Computed values

## orthorhombic W<sub>2</sub>Co<sub>2</sub>BAs in #31
DFT (LDA) results
DOS within ~0.4 eV of E<sub>F</sub>: 0.668 states/eV per atom

## rhombohedral HgSiN<sub>2</sub> in #160, H<sub>i</sub><sup>×</sup> defect, 28-atom simulation cell
TPSS results
remark: doubtful: the average over energy may be far from the value at the Fermi level itself, and can even change the other way
DOS within ~0.4 eV of E<sub>F</sub>: 0.111 states/eV per atom

## rhombohedral AuInO<sub>2</sub> in #166, Au<sub>In</sub><sup>×</sup> defect, 28-atom simulation cell
DFT (r2SCAN) results
DOS within ~0.4 eV of E<sub>F</sub>: 0.278 states/eV per atom

## Si-II, V<sub>Si</sub><sup>×</sup> defect, 32-atom simulation cell
PBE+D3(BJ) results
DOS within ~0.4 eV of E<sub>F</sub>: 0.345 states/eV per atom

## Mo3ReS5Te3 in Cm
DFT-PBEsol results
remark: doubtful
DOS within ~0.4 eV of E<sub>F</sub>: 0.316 states/eV per atom

## tetragonal HgBa<sub>2</sub>CuO<sub>4</sub> in #123, Ag<sub>Cu</sub> defect, site fraction 1/4
DFT-PBE results
DOS within ~0.4 eV of E<sub>F</sub>: 0.088 states/eV per atom

## hexagonal Ti<sub>4</sub>HgPbC<sub>2</sub> in #187, V<sub>Ti</sub><sup>×</sup> defect (site 2 of 2), 32-atom simulation cell
DFT (r2SCAN) results
DOS within ~0.4 eV of E<sub>F</sub>: 0.506 states/eV per atom

## orthorhombic ordered Si<sub>0.5</sub>Ge<sub>0.5</sub> in #45
DFT (r2SCAN) results
DOS within ~0.4 eV of E<sub>F</sub>: 0.105 states/eV per atom